DFT results

[r2SCAN] VS (vanadium monosulfide) (P-6m2): cell parameter a = 3.142 Å, c = 3.071 Å
[rMS-RPBEl] Ga₃U (Pm-3m), Pb substituting for Ga, 1 of 24 replaced (remark: doubtful: it includes the strain energy of another functional's geometry): substitutional energy = 0.76 eV
[HSE06] Al₂CuZr (C2/m), Ti substituting for Zr (16-fold site), 1 of 9 replaced: substitutional energy = 0.69 eV
[HSE06] MnSbS2Cl (Pnma) (remark: not the ground state): V/N = 23.0 Å³/atom
[HSEsol+SOC] AgSbS2 (Pnma), (100) surface, 12.3 Å film: VBM depth below vacuum = 6.12 eV
[r2SCAN+D3(BJ)] Bi₂O₄Sr (C2/m), Br substituting for O (site 3 of 4), 1 of 16 replaced: cell parameter a = 19.92 Å, lattice constant b = 4.298 Å, c = 6.419 Å, mean distance between the dopant and the closest atom = 2.914 Å, volume change per atom = 9.184 %
[HISS] Ca2Pt3CuGa4 (P-4m2), Ag substituting for Cu, 1 in 4: density of states within about 0.4 eV of the Fermi energy = 0.351 states/eV per atom
[LDA] K2IrO4 (C2/m), (001) surface, 11.6 Å film: density of states within about 0.2 eV of the Fermi energy = 0.679 states/eV per atom
[PBEsol] Hf₂Te₆Ti, neutral vacant Hf site in a sheet, 27 atoms per supercell: work function Φ = 5.09 eV
[BEEF-vdW] Au2Cu3Zn3 (Pmmm), Ni substituting for Cu (next to 4 Au, 4 Cu and 4 Zn), 1 in 12: density of states within about 0.4 eV of the Fermi energy = 0.299 states/eV per atom
[PBEsol] Bi₂CSc₂Ti₂ (I4/mmm), (001) surface plane, 14.9 Å thick layer: work function Φ = 3.17 eV
[HSE06] ordered Sc₀.₇₅Al₀.₂₅N (P2/m), neutral vacant N site (site 4 of 6), 32 atoms per supercell: calculated E_LUMO − E_HOMO = 0.000 eV
[HSE06] Ca₄MgSe₅ (R-3m), neutral vacant Ca site (site 1 of 2), 30 atoms per supercell: calculated widest band gap in the vicinity of the Fermi level = 3.107 eV, calculated E_LUMO − E_HOMO = 0.000 eV
[vdW-DF-C09] Ga₅Mn₂Ti (I4/mmm), (100) surface plane, 3.8 Å thick layer: work function Φ = 4.33 eV
[PBEsol] RuB₂ (ruthenium diboride) (Pmmn), (110) surface plane, 9.7 Å thick layer: surface energy γ = 2.39 J/m^2
[HSE06+D3] S₇Se₃Sn₃Zr₂ (Cm), ultrathin sheet, layer count 2: CBM depth below vacuum = 5.17 eV